Computed values

crystal, symmetry, functional, result
Nb3Pt2N, P4132, r2SCAN meta-GGA, dNN(Nb–N) 2.20 Å; shortest Pt–Pt distance 2.65 Å
LiNbO3-type ZnTiO3, R3c, r2SCAN meta-GGA, me* 3.00 m0
ScPbTlCl₆, "P3̄1c, no. 163", r2SCAN+rVV10, formation energy per atom -1.85 eV per atom
LiMnAlO4, Imma, r2SCAN+U, Mn NQCC (absolute value) 26.8 MHz; highest pure quadrupole resonance frequency of manganese 7.70 MHz; electric field gradient (EFG) Vzz at aluminum nuclei -1.20 ×10²¹ V/m²; η of the EFG at Al 0.95; Al NQCC (absolute value) 4.24 MHz; highest pure quadrupole resonance frequency of aluminum 1.13 MHz